First-principles data

Within DFT-PBEsol, a Pb-on-Ba substitution in BaScCuTe3 (Cmcm) (1 of 6 replaced) is found to have a substitutional energy of 3.23 eV.
Within PET-OMat-S (machine-learned potential), a Ta-on-Ti substitution in Zr2TiGa2 (C2/m) (1 of 7 replaced) is found to have a substitutional energy of 0.41 eV.